optB88-vdW//rev-vdW-DF2 gives AlClF2 adspecies on the Al termination of Ni2Al3(10-11) (remark: the same calculation in rev-vdW-DF2 missed its lab check on binding energies) an adsorption free energy in the harmonic approximation at 200 °C and 10 Pa of -1.38 eV, an adsorption free energy in the harmonic approximation at 300 °C and 10 Pa of -1.12 eV and an adsorption free energy in the harmonic approximation at 400 °C and 10 Pa of -0.86 eV.